Calculated properties

Compound; System; Theory; Remark; Result
α-cristobalite SiO2(101) with 4.9 single silanols per nm²; "reaction O-Mo(NtBu)2(NMe2)* + NH3 → O-Mo(NtBu)2(NH2)* + HNMe2 (co-reactant's ligand exchange; following O-H* + Mo(NtBu)2(NMe2)2 → O-Mo(NtBu)2(NMe2)* + HNMe2; the grafted Mo is bonded to one O of the surface), 1.63 nm² cell"; RPBE//r2SCAN+rVV10; "r2SCAN+rVV10 missed its lab check on barriers; a higher saddle may lie on the way; a lower path may exist"; "activation energy from the adsorbed state 1.63 eV; TS energy vs. separated reactants 1.32 eV; reverse activation barrier measured from the adsorbed final state 0.64 eV"
Si0.5Ge0.5(100), with OH on each dimer's Si and H on its Ge, on alternate sides of the row; reaction aniline → NHPh* + H* (by N-H scission, opening one of the surface's Si-Ge bonds), lateral cell area: 1.22 nm²; r2SCAN+rVV10; "this method missed its lab check on barriers; a higher saddle may lie on the way; one random arrangement of the alloy"; "activation barrier from the adsorbed state 0.95 eV; apparent activation energy relative to the separated reactants 0.19 eV"
amorphous Si3N4 with 4.3 NH2 and 4.3 NH per nm²; reaction N-H* + HfCpCl3 → N-Hf(C5H5)Cl2* + HCl (HfCpCl3 = trichloro(cyclopentadienyl)hafnium), 1.16 nm² cell; optB88-vdW//r2SCAN+rVV10; "r2SCAN+rVV10 missed its lab check on barriers; its edge-sharing tetrahedra may be unusually reactive; one patch of a glass that a learned potential made; the slab has a lower form"; "activation barrier from the adsorbed state 0.83 eV; apparent activation energy relative to the separated reactants -0.66 eV; largest barrier from a minimum on the path itself 0.96 eV"
4H-SiC(0001) with bilayer-height steps and H termination away from the reaction site; "reaction C2H4(g) → C2H4* (addition to dangling bonds; one C atom bonds to each site) at two neighbouring atoms of a step's edge (bare C and bare C), 2.62 nm² slab cell"; r2SCAN+rVV10; "this method missed its lab check on barriers; a spin crossing wasn't calculated; a structure isn't fully relaxed; its electronic state is in doubt"; "activation energy from the adsorbed state 0.30 eV; TS energy vs. separated reactants 0.06 eV; reverse activation energy 3.11 eV; overall energy barrier (largest rise from any state to a later one) 0.30 eV"
hydroxylated hexagonal La2O3(0001), with 10.0 OH per nm²; "reaction O-Hf(NEtMe)3* + H2O → O-Hf(NEtMe)2(OH)* + HNEtMe (co-reactant's ligand exchange; following O-H* + Hf(NEtMe)4 → O-Hf(NEtMe)3* + HNEtMe; the grafted Hf is bonded to one O and one OH of the surface), 1.20 nm² cell"; ωB97M-V//r2SCAN+rVV10; "r2SCAN+rVV10 missed its lab check on barriers; the barrier may be largely the molecule's release from another site"; "activation energy from the adsorbed state 0.31 eV; TS energy vs. separated reactants -0.44 eV; reverse activation barrier measured from the adsorbed final state 0.84 eV; E_a,overall incl. desorption (largest energy increase from any state to a later one) 0.68 eV"
bare Si(001)-2×1 surface; reaction SbH3(g) → SbH2* + H* (dissociative adsorption) at the two atoms of one dimer (bare Si and bare Si), 2.36 nm² slab cell; r2SCAN+rVV10; "this method missed its lab check on barriers; a lower path may exist"; "activation energy from the adsorbed state 0.51 eV; TS energy vs. separated reactants -0.45 eV; reverse activation energy 2.23 eV"
unpassivated surface of amorphous InGaZnO4; "etch step *ZnBr + HBr(g) → *ZnBr-Br + H (on 1 O) (HBr splitting its H-Br bond; once the site has reacted with 1 HBr), at a site with one Zn that starts bonded to O at 1.95, O at 2.03, O at 2.04 and Br at 2.41 Å, 1.16 nm² cell"; rev-vdW-DF2//r2SCAN+rVV10; "not checked against measurements; a barrierless path may exist; one patch of a glass that a learned potential made"; "activation energy from the adsorbed state 0.05 eV; E_TS (relative to separated reactants) -0.24 eV; reverse activation energy 0.55 eV; overall energy barrier (largest rise from any state to a later one) 0.05 eV"
bare (001) face of tetragonal-phase SrTiO3, terminated by a TiO2 plane; "etch step *OH + *OH → *O + H2O(g) (H2O forming from OH and a neighbouring OH; once the site has reacted with 2 HBr), lateral cell area of 1.21 nm²"; RPBE//r2SCAN+rVV10; "not checked against measurements; the initial surface may have a lower form"; "energy barrier 0.80 eV; reverse reaction barrier with the products still adsorbed 0.19 eV"
clean TiN(100); "reaction triazole → C2H3N3* (with its ring open; triazole = 1,2,4-triazole), lateral cell area: 1.16 nm²"; RPBE//r2SCAN+rVV10; "r2SCAN+rVV10 missed its lab check on barriers; its electronic state is in doubt"; activation barrier from the adsorbed state 1.52 eV
otherwise hydrogen-terminated Ge(110) surface; reaction SbH3(g) → SbH2* + H* (dissociative adsorption) at two bonded surface atoms (bare Ge and bare Ge), 1.36 nm² slab cell; rev-vdW-DF2//r2SCAN+rVV10; r2SCAN+rVV10 missed its lab check on barriers; "activation energy from the adsorbed state 0.59 eV; TS energy vs. separated reactants 0.07 eV; reverse activation energy 1.73 eV"
amorphous Zr2Al2O7; reaction Al-O + H2O → Al-OH + H-O of one molecule with one Al-O bond, at one 1.82 Å bond picked as typical, with the attacked Al bonded to 5 O, and the leaving O to 1 Al and 2 Zr at angles of 108° and 136° to the bond; rev-vdW-DF2 on r2SCAN+rVV10 geometries; "barely checked against measurements; a learned potential made the glass; other bonds change too; probably about 0.2 eV too low, to judge by coupled cluster on molecules; the search is unsure in glasses with a metal; includes the molecule's move from another atom, where it may react more easily; next to no barrier is left with zero-point energy; the attacked bond doesn't fully break; a higher saddle may lie on the way"; reaction barrier measured from the molecule's most stable state beside the bond 0.05 eV
bare MgO(100); etch step CH2F2(g) → CH2F (on 1 Mg and 1 O) + F (on 1 Mg) (CH2F2 breaking its C-F bond), 1.41 nm² cell; HSE06-D3(BJ)//r2SCAN+rVV10; not checked against measurements; "activation energy from the adsorbed state 2.57 eV; E_TS (relative to separated reactants) 2.20 eV; reverse activation energy 2.79 eV; overall energy barrier (largest rise from any state to a later one) 2.57 eV"
bare Cu(111); "reaction Ru(EtCp)(dmpd) → C14H19Ru* + H* (by C-H scission; Ru(EtCp)(dmpd) = (2,4-dimethylpentadienyl)(ethylcyclopentadienyl)ruthenium), 0.88 nm² cell"; RPBE//r2SCAN+rVV10; "r2SCAN+rVV10 missed its lab check on barriers; crowded by its periodic images"; "activation barrier from the adsorbed state 1.82 eV; apparent activation energy relative to the separated reactants 2.34 eV"
bare W(110); "reaction WF5* → WF4* + F* (further dissociation; following WF6 → WF5* + F*; the grafted W is bonded to four W of the surface), 1.13 nm² cell"; r2SCAN+rVV10; not checked against measurements; "activation energy E_a 0.25 eV; reverse activation energy 0.79 eV"
GaN(10-10) with Ga-NH2 and N-H surface groups, one on each top Ga and N atom; "reaction N-GaMe2* + NH3 → N-GaMe(NH2)* + CH4 (co-reactant's ligand exchange; following N-H* + GaMe3 → N-GaMe2* + CH4; the grafted Ga is bonded to one N and one NH2 of the surface), 0.99 nm² slab cell"; HSE06-D3(BJ)//r2SCAN+rVV10; r2SCAN+rVV10 missed its lab check on barriers; "activation energy from the adsorbed state 2.13 eV; TS energy vs. separated reactants 1.65 eV; reverse activation barrier measured from the adsorbed final state 1.94 eV"
OH-terminated amorphous HfO2 (6.7 OH nm⁻²); reaction O-H* + Ru(dmpd)2 → O-Ru(dmpd)* + Hdmpd (Ru(dmpd)2 = bis(2,4-dimethylpentadienyl)ruthenium), lateral cell area: 1.19 nm²; r2SCAN+rVV10; "this method missed its lab check on barriers; an approximate top, which may be no true saddle; one patch of a glass that a learned potential made; the saddle may be that of another motion"; "activation barrier from the adsorbed state 1.47 eV; apparent activation energy relative to the separated reactants -0.02 eV"
clean molybdenum (110) surface; "reaction MoCl5 → MoCl4* + Cl* at a full inhibitor layer of methanethiol (bound by MeSH → CH3S* + ½ H2; 7.8 per nm²), less one molecule per cell,, lateral cell area: 1.54 nm²"; rev-vdW-DF2//r2SCAN+rVV10; "not checked against measurements; from a constrained structure, not a true saddle; the adsorbed precursor is ionized, so this holds only at about one per cell; the inhibitors move aside, over an unknown barrier"; activation barrier from the adsorbed state 0.95 eV
H/Si(001)-(2×1), H-covered everywhere but the reaction site; "reaction Si2H6(g) → SiH3* + SiH3* (dissociative adsorption; SiH3 goes to the As atom and SiH3 to the Si atom) at the two atoms of one dimer (bare Si and bare As), 2.36 nm² slab cell"; HSE06-D3(BJ)//r2SCAN+rVV10; r2SCAN+rVV10 missed its lab check on barriers; "activation energy from the adsorbed state 0.52 eV; TS energy vs. separated reactants -0.02 eV; overall energy barrier (largest rise from any state to a later one) 0.52 eV"
clean ruthenium (0001) surface; reaction H2 → H* + H*, lateral cell area: 1.01 nm²; rev-vdW-DF2//r2SCAN+rVV10; "r2SCAN+rVV10 missed its lab check on barriers; the adsorbed molecule has a nearly broken bond"; activation barrier from the adsorbed state 0.03 eV
OH-terminated amorphous Al2O3 (7.2 OH nm⁻²); "reaction C4H7O2* + H* → nPrCOOH at a full inhibitor layer of butanoic acid (bound by nPrCOOH + OH* → C4H7O2* + H2O; 4.5 per nm²), lateral cell area: 1.11 nm²"; ωB97M-V//r2SCAN+rVV10; "r2SCAN+rVV10 missed its lab check on layers' densities and losses; one patch of a glass that a learned potential made; the slab has a lower form"; "reaction barrier 1.30 eV; energy of reaction to the adsorbed products 1.06 eV"
Ir(111) with 1.0 Br/nm² on the terrace; etch step *Ir + *Br → IrBr(g) (the Ir is an adatom, and takes Br from the terrace), lateral cell area of 1.02 nm²; r2SCAN+rVV10; not checked against measurements; "energy barrier 0.17 eV; reverse reaction barrier with the products still adsorbed 0.49 eV"
Na2Si2O5 with an amorphous structure; reaction Si-O + H2O → Si-OH + H-O of one molecule with one Si-O bond, attack at Si 4-fold coordinated by O, leaving O linked to 2 Si and 1 Na at 92° and 150° to the reacting bond, one 1.67 Å bond chosen for low product energy; r2SCAN on r2SCAN+rVV10 geometries; "barely checked against measurements; a learned potential made the glass; other bonds change too; probably about 0.2 eV too low, to judge by coupled cluster on molecules; the search is unsure in glasses with a metal; includes the molecule's move from another atom, where it may react more easily"; reaction barrier measured from the molecule's most stable state beside the bond 0.83 eV
amorphous Hf2Si2O5N2; reaction Si-N + NH3 → Si-NH2 + H-N of one molecule with one Si-N bond, at one 1.78 Å bond picked for a low transition state, with the attacked Si bonded to 2 O and 2 N, and the leaving N to 1 Si and 3 Hf at angles of 98°, 112° and 136° to the bond; PBE0-D3(BJ) on r2SCAN+rVV10 geometries; "barely checked against measurements; a learned potential made the glass; other bonds change too; probably about 0.2 eV too low, to judge by coupled cluster on molecules; the search is unsure in glasses with a metal; the highest of 2 saddles; includes the molecule's move from another atom, where it may react more easily; a higher saddle may lie on the way"; reaction barrier measured from the molecule's most stable state beside the bond 0.28 eV
clean cobalt (0001) surface; reaction HfCp(OMe)3 → Hf(OMe)3* + C5H5* (HfCp(OMe)3 = (cyclopentadienyl)trimethoxohafnium), lateral cell area: 0.84 nm²; RPBE//r2SCAN+rVV10; "r2SCAN+rVV10 missed its lab check on barriers; crowded by its periodic images; the saddle covers only part of the step; the saddle may be that of another motion"; "activation barrier from the adsorbed state 0.84 eV; apparent activation energy relative to the separated reactants 1.66 eV"
OH-covered wurtzite ZnO(0001) with 5.6 bridging OH groups per nm²; reaction O-H* + Sn(iPr)(NMe2)3 → O-Sn(iPr)(NMe2)2* + HNMe2 (first ligand exchange), 1.08 nm² slab cell; rev-vdW-DF2//r2SCAN+rVV10; "r2SCAN+rVV10 missed its lab check on barriers; the polar slab has an unscreened field"; "activation energy from the adsorbed state 0.11 eV; TS energy vs. separated reactants -1.58 eV; reverse activation barrier measured from the adsorbed final state 0.40 eV; E_a,overall incl. desorption (largest energy increase from any state to a later one) 0.59 eV"
B/P co-doped amorphous silica (3 B and 2 P per 14 Si, Si28B6P4O75 supercell); reaction P=O + H2O → P(OH)-OH of one molecule with one P=O bond, at one 1.46 Å bond picked for a low product, with the attacked P bonded to 4 O, and the double bond's O to 1 P; rev-vdW-DF2 on r2SCAN+rVV10 geometries; "barely checked against measurements; the glass is a bond-switching model; other bonds change too; probably about 0.2 eV too low, to judge by coupled cluster on molecules; includes the molecule's move from another atom, where it may react more easily"; reaction barrier measured from the molecule's most stable state beside the bond 2.41 eV
hydrogenated amorphous silicon carbide (SiC:H) with 42% H (modelled as Si40C44H60); reaction Si-Si + HF → Si-F + H-Si of one molecule with one Si-Si bond, at the bond with the lowest transition state found; rev-vdW-DF2 on r2SCAN+rVV10 geometries; "barely checked against measurements; the glass is a bond-switching model; probably about 0.2 eV too low, to judge by coupled cluster on molecules"; reaction barrier measured from the molecule's most stable state beside the bond 1.06 eV